Task: estimate the r2SCAN result for Ga$_3$ZnLa (I-4m2).
Answer: density of states within about 0.2 eV of the Fermi level 0.248 states/eV per atom

Q: What does SG4 give for Mo$_3$V (Fm-3m) (at 5 GPa)?
A: The density of states within about 0.2 eV of the Fermi level is 0.521 states/eV per atom and the mean Fermi velocity is 6.557 10⁵ m/s.

Q: What does PBEsol give for Hg$_3$MgTe$_4$ (P-43m)?
A: The shear modulus (Hill average) is 12.93 GPa, the Young's modulus (Hill average) is 35.04 GPa, the elastic constant C11 is 50.44 GPa, the elastic constant C12 is 35.16 GPa, the elastic constant C44 is 18.39 GPa and the Poisson's ratio (Hill average) is 0.355.

Task: estimate the r²SCAN+D3(BJ) result for SO3 (P21/c) (+1% uniaxial strain along [001]).
Answer: mean electron mass 0.79 electron masses

Q: What does PBEsol give for VSi2C3 (Cmc21) (Cmc21 order with 33% unlike pairs)?
A: The density of states within about 0.4 eV of the Fermi level is 0.277 states/eV per atom and the energy relative to the Cmc21 order with 44% unlike pairs is -56.36 meV/atom.

Q: What does PBEsol give for Zn$_2$MgO$_3$ (P3m1) (+2.4% [11-20] uniaxial strain) (remark: doubtful)?
A: The static permittivity is 8.7.

Q: What does PBEsol give for TaNi4Al3 (P4/mmm)?
A: The density of states within about 0.2 eV of the Fermi level is 0.641 states/eV per atom, the shear modulus (Hill average) is 71.49 GPa, the Young's modulus (Hill average) is 190.3 GPa, the elastic constant C11 is 228.9 GPa, the elastic constant C12 is 168.1 GPa and the elastic constant C13 is 165.2 GPa.

Task: estimate the rVV10 result for CGa$_4$Cl$_6$O (R3m).
Answer: energy of formation -0.93 eV per atom

Q: What does PBEsol give for FeCrSrP$_2$ (I-4m2)?
A: The elastic constant C13 is 69.96 GPa, the elastic constant C33 is 85.85 GPa, the elastic constant C44 is 53.55 GPa, the largest spin moment on one atom is 1.503 μB, the Poisson's ratio (Hill average) is 0.274 and the longitudinal speed of sound in a polycrystal is 5.365 km/s.

Task: estimate the LDA result for Ca$_3$BaO$_{12}$ (C2).
Answer: hole mass (harmonic mean over directions) 2.477 m_e

Task: estimate the AM05 result for HgCd$_6$S$_7$ (R3m).
Answer: calculated band gap 0.82 eV

Task: estimate the HSEsol result for CuLaMgAsP (Cm).
Answer: calculated smallest direct gap 1.710 eV

Q: What does PBEsol give for NiPt$_6$Fe (P4/mmm) ((001)-plane biaxial strain: +4.5%)?
A: The volume is 14.5 Å³ per atom.

Q: What does r2SCAN give for MAX-phase GaTi$_2$N (-0.8% [1-100] uniaxial strain)?
A: The calculated band gap is 0.00 eV.

Task: estimate the r2SCAN result for SnIn$_2$Ni$_5$ (I4/mmm).
Answer: energy of formation -0.03 eV per atom

Q: What does r2SCAN give for LiSb$_3$O$_8$ (P2$_1$/c) (remark: without LO-TO splitting)?
A: The top optical phonon is 822 cm⁻¹.

Task: estimate the OFR2 result for SrO$_2$ (strontium peroxide) (I4/mmm).
Answer: calculated band gap 2.86 eV

Q: What does MACE-MPA-0 (machine-learned potential) give for Hf2CoCu3Al2 (P3m1) (+0.8% uniaxial strain along [11-20])?
A: The volume is 15.1 Å³ per atom.

Q: What does HSEsol give for In$_3$Pd$_2$Y$_3$ (P-62m) ((0001)-plane biaxial strain: -1.6%)?
A: The volume is 22.4 Å³ per atom.

Task: estimate the HSE06 result for Ag3ZrF7 (R3m).
Answer: calculated band gap 3.29 eV

Task: estimate the GAM result for HfZrTi2Te8 (P2/m) (-0.75% uniaxial strain along [100]).
Answer: calculated band gap 0.00 eV

Q: What does r2SCAN give for Bi$_4$Sc$_5$Se (I4/mmm)?
A: The volume is 25.9 Å³ per atom.

Task: estimate the HSE06+D3(BJ) result for C3HClTe3 (P21/c).
Answer: calculated smallest direct gap 1.561 eV and hole mass (harmonic mean over directions) 1.269 m_e

Q: What does rVV10 give for C$_{10}$H$_8$N$_2$Te$_2$ (P2$_1$/c)?
A: The mean distance from the Te site to its 2 nearest neighbours is 2.127 Å.